Calculations on indium gallium aluminum arsenide (In$_{3}$Ga$_{2}$AlAs$_{6}$) in C2, No. 5 with r²SCAN yield a lattice constant a of 13.21 Å, a lattice constant b of 5.869 Å, a lattice constant c of 8.342 Å and a β of the conventional cell of 108.8 °.
With r²SCAN, we obtain for oxygen-site fluorine (FO) (site 1 of 3) in B2 Cu1 O6 Sn1 in No. 2 (1 in 18) a lattice constant a of 4.848 Å, a lattice constant b of 4.718 Å, a lattice constant c of 5.978 Å, a mean distance from the doped site to its nearest neighbour of 1.415 Å and a change in volume per atom of 2.586 %.
With r²SCAN, we obtain for Al at the Zn position (AlZn) in intermetallic Mg$_{4}$Au$_{2}$Zn in R-3m, No. 166 (1 in 7) a lattice constant a of 4.577 Å, a lattice constant c of 21.98 Å, a mean distance from the doped site to its 14 nearest neighbours of 2.994 Å and a change in volume per atom of 0.139 %.
Calculations on Sn at the Al position (SnAl) (site 2 of 2) in Ga$_{2}$Al$_{2}$BAs$_{5}$ in R3m, No. 160 (1 in 8) with r²SCAN yield a lattice constant a of 3.923 Å, a lattice constant c of 48.13 Å, a mean distance from the doped site to its 4 nearest neighbours of 2.591 Å and a change in volume per atom of 1.557 %.